a-Si3N4 with 4.3 F/nm² and 4.3 NH/nm², (1-ethyl-1,4-cyclohexadiene)(ethylbenzene)ruthenium adsorbed, 1.16 nm² surface unit cell, gas-phase pressure of 10 Pa / transition-state theory on HSE06-D3(BJ)//r²SCAN+rVV10 (remark: not checked against measurements; crowded by its periodic images; one patch of a glass that a learned potential made; the slab has a lower form) / log10 of the equilibrium fractional coverage by the intact molecule at 250 °C, ignoring reactions: -4.6